Calculated properties

| Compound | Symmetry | Functional | Remark | Result | experimental value |
|---|---|---|---|---|---|
| R3m InSe(0001) on P63/mmc MoS2(0001) | - | r2SCAN+rVV10 | - | interface separation energy 0.244 J/m²; minimum interfacial distance 3.38 angstrom; interface dipole Δ 0.0323 eV | - |
| Zn0.375Cd0.625Se/Zn0.5625Cd0.4375Te on GaSb(001) | - | HSE06+SOC | - | E_c(second layer) - E_c(first layer) 0.866 eV; E_v(first layer) - E_v(second layer) -0.771 eV; calculated bandgap of the first layer 1.49 eV; calculated bandgap of the second layer 1.58 eV | - |
| L21 ScCu2Al | - | r2SCAN | - | heat of formation -0.43 eV/atom | - |
| MoS2 monolayer supported on Ti2CCl2 | - | r2SCAN+rVV10 | - | work of separation without relaxation 0.300 J/m²; interfacial separation d_int 3.22 angstrom; work function Φ of the contact 4.62 eV; ΔE_vac on adding the sheet 0.170 eV | - |
| Fd-3m La2Zr2O7(110) on F-43m CdSe(110) | - | r2SCAN+rVV10 | - | interface separation energy 0.463 J/m²; minimum interfacial distance 2.17 angstrom; interface dipole Δ -0.999 eV | - |
| Ti2AlN contact to In2AsP(001) | - | r2SCAN with HSE06 band edges | this method failed a lab check: a barrier's change between two contacts on one III–V crystal; this method failed a lab check: a barrier's change between two nitrides or other such compounds on Si or Ge | φ_Bn -0.109 eV; φ_Bp 0.860 eV | - |
| orthorhombic ThS2(011) on cubic GaAs(110) | - | r2SCAN+rVV10 | - | interface separation energy 0.841 J/m²; minimum interfacial distance 2.35 angstrom; interface dipole Δ -0.153 eV | - |
| rhombohedral Sb2Te3(0001) with an orthorhombic CsS(101) overlayer | - | r2SCAN+rVV10 with HSE06 band edges | - | E_v(film) - E_v(substrate) 0.0917 eV; E_c(film) - E_c(substrate) 2.58 eV | - |
| hexagonal NbAu2(10-10)/trigonal Pr2O2S(01-11) interface | - | r2SCAN+rVV10 with HSE06 band edges | this method failed a lab check: a barrier's change between two metals on one substrate; 4f levels left out | φ_Bn 0.699 eV; φ_Bp 3.18 eV | - |
| YInO3/NaSb0.75Nb0.25O3 interface, coherently strained to (001)-oriented SrTiO3 | - | a dielectric-dependent hybrid+SOC | this method failed a lab check: barrier for electrons | E_c(second layer) - E_c(first layer) -1.70 eV | - |
| mercury cadmium oxide (HgCd2O3) | C2/m, #12 | r2SCAN | - | heat of formation -0.98 eV/atom | - |
| ZnSe/Ge interface, coherently strained to (110)-oriented ZnSe | - | HSE06+SOC | this method failed a lab check: barrier for electrons | E_c(second layer) - E_c(first layer) -0.0528 eV | the interface of Ge with ZnSe: conduction band offset = 0.51 eV (in size, average value, amorphous and crystalline Ge, photoemission) |
| rock-salt ErAs(100)/cubic CdSe(100) interface | - | r2SCAN+rVV10 with HSE06 band edges | this method failed a lab check: a barrier's change between two metals on one substrate; 4f levels left out | φ_Bn 0.0777 eV; φ_Bp 1.31 eV | - |
| paraelectric BaAl2O4(0001) on hexagonal BaAgP(0001) | - | r2SCAN+rVV10 | - | interface separation energy 1.17 J/m²; minimum interfacial distance 2.47 angstrom; interface dipole Δ 1.74 eV | - |
| CaCu5-type YCo5(11-21) on cubic RbCaF3(100) | - | r2SCAN+rVV10 | - | minimum interfacial distance 2.07 angstrom; interface dipole Δ 1.99 eV | - |
| zinc-blende AlSb(100) with a tetragonal InGaAs2(100) [zincblende (110)] overlayer | - | r2SCAN+rVV10 with HSE06 band edges | - | E_v(film) - E_v(substrate) -0.216 eV; E_c(film) - E_c(substrate) -1.21 eV | - |